Compound	Symmetry	System	Theory	Remark	Result	observed
Ag2Mo3NbW2	Pmm2	P = 3 GPa	HSE06	doubtful: it relaxed to a cell whose proportions differ from the given one's by over 8%	volume 16.3 A^3/atom	-
Au3CoIn4	P-3m1	-	OFR2	-	near-Fermi-level density of states (DOS, window half-width ≈ 0.2 eV) 0.533 states/eV per atom	-
Al3Au3ScZr2	Amm2	-	vdW-DF-cx	-	near-Fermi-level density of states (DOS, window half-width ≈ 0.2 eV) 0.424 states/eV per atom	-
S2Se2SnTi	Cm	under uniaxial strain of -0.8% in the [010] direction	HISS	-	near-Fermi-level density of states (DOS, window half-width ≈ 0.2 eV) 0.071 states/eV per atom	-
BaPt3Si	P4/nmm	-	r2SCAN+rVV10	-	enthalpy of formation -0.81 eV per atom	-
C6Cs2FeLiN6	Fm-3m	-	MACE-MPA-0 (machine-learned potential)	-	enthalpy of formation -0.23 eV per atom	-
Fe2HfPd9	P4/mmm	+2% isotropic strain within the (110) plane	r2SCAN	-	total magnetic moment per atom 0.75 μ_B/atom	-
Hg4SSe2Te	P-4m2	-	HSE06	doubtful: the k-mesh, or the interpolation on it, may be too coarse	theoretical energy band gap 0.16 eV	-
Be7HgS5Se3	P3m1	-	r2SCAN	-	E_onset (α = 10 μm⁻¹) 4.190 eV; R(589 nm) 18.67 %; n(589 nm) 2.521; optical extinction coefficient at a wavelength of 589 nm 0.041; n(193 nm) 3.592; optical extinction coefficient at a wavelength of 193 nm 1.321	-
CoH6NaPb	F-43m	-	MACE-MPA-0 (machine-learned potential)	-	volume 10.6 A^3/atom	-
AsFO	P21	-1% isotropic strain within the (010) plane	HSE06+D3(BJ)	-	theoretical minimum direct band gap 5.620 eV	-
15R-SiC	R3m	+1.5% shear strain between [11-20] and [1-100]	r2SCAN+D4	-	me* 0.35 m₀	unstrained SiC (15R, R3m): electron mass 1 m_e
AuCu3S2	R32	-	PBEsol	-	ε(0) 16.4	-
Al4IrNi2Pt	I4mm	under uniaxial strain of +1.5% in the [110] direction	PBEsol	-	near-Fermi-level density of states (DOS, window half-width ≈ 0.2 eV) 0.462 states/eV per atom; elastic strain energy 0.635 meV atom⁻¹; uniaxial stress σ (positive in tension) 0.905 GPa	-
NiRhV2	P4/mmm	-	optB88-vdW	-	near-Fermi-level density of states (DOS, window half-width ≈ 0.2 eV) 1.171 states/eV per atom; mean Fermi speed 3.152 10⁵ m/s	-
BrI3Pb2	P-3m1	lattice parameters set to Ba2I3Br values	HSE06	-	theoretical energy band gap 2.16 eV	-
Au4Se5Te	I4/m	-	rev-vdW-DF2	-	theoretical energy band gap 0.00 eV	-
Cu3Mg2S6Zn	P2/m	-	LDA	-	theoretical energy band gap 0.00 eV	-
Hg5Mg3S7Se	P3m1	-	SG4	-	enthalpy of formation -0.57 eV per atom	-
N4Ti5	R-3m	-	r2SCAN	-	theoretical energy band gap 0.00 eV	-
Al2CoNi	P21/m	-	HSE06	-	enthalpy of formation -0.23 eV per atom	-
magnesium scandium selenide	I-4	-	optPBE-vdW	-	enthalpy of formation -1.43 eV per atom	-
Au4BiSbSn2	I-4m2	-	rMS-RPBEl	-	near-Fermi-level density of states (DOS, window half-width ≈ 0.2 eV) 0.407 states/eV per atom	-
Au3Sc4Zn	P4/mmm	-	BEEF-vdW	-	B0 88 GPa	-
GeS2SnTe2	P-3m1	-	r2SCAN+rVV10	doubtful	near-Fermi-level density of states (DOS, window half-width ≈ 0.2 eV) 0.506 states/eV per atom	-
AgCo7	P-6m2	-	EAM (force field)	-	B0 171 GPa	-
AgAuZn4Zr2	Amm2	-	r2SCAN	-	volume 17.0 A^3/atom	-
AlIn2N2Sb	P-3m1	-	r2SCAN	-	volume 15.6 A^3/atom	-
Ba3SrO4	Amm2	-	r2SCAN	-	theoretical energy band gap 2.11 eV	-
CH3F2NOS	P-1	-	r2SCAN+D3(BJ)	-	volume 11.1 A^3/atom	-
As2La4TeW	P2/m	-	HSE12	doubtful: the run may have ended in a false, metastable or unconverged electronic or spin state	minimum optical phonon frequency ω_min at the Γ point (imaginary modes negative) -197.8 cm^-1	-
Al2SiO5	Cmcm	on the lattice of Al2TiO5	HSE06	-	me* 0.37 m₀	-